Simulation summary

RbHgBiBrCl5 (space group P1) by r²SCAN → mean Cl–neighbor distance (2 nearest neighbors) 2.741 Å
InCdBiBr4Cl2 (space group C2) by HSE06 → mean Cl–neighbor distance (2 nearest neighbors) 2.703 Å, mean Br–neighbor distance (2 nearest neighbors) 2.830 Å
Br2ICl (space group C2/m, No. 12) by rVV10 → mean Cl–neighbor distance (2 nearest neighbors) 2.567 Å, mean I–neighbor distance (2 nearest neighbors) 2.726 Å
PbRbSbBr4Cl2 (space group C2, No. 5) by HSE06 → mean Cl–neighbor distance (2 nearest neighbors) 2.794 Å, mean Br–neighbor distance (2 nearest neighbors) 2.929 Å
Be4Br6ICl (space group P1) by HSE06+D3 → mean Cl–neighbor distance (2 nearest neighbors) 2.020 Å
CsLiTeBr4Cl2 (space group C2) by r²SCAN → mean Cl–neighbor distance (2 nearest neighbors) 2.551 Å, mean Br–neighbor distance (2 nearest neighbors) 2.748 Å
PbRbSbBr5Cl (space group P1, No. 1) by HSE06 (remark: doubtful: the cells may differ in a second way, such as a distortion that only some of them made, so their differences needn't come from the stated change) → mean Cl–neighbor distance (2 nearest neighbors) 2.834 Å, mean Br–neighbor distance (2 nearest neighbors) 2.945 Å
Hg4BrCl5I2 (space group Fmm2, No. 42) by r2SCAN+D3(BJ) → mean Cl–neighbor distance (2 nearest neighbors) 2.552 Å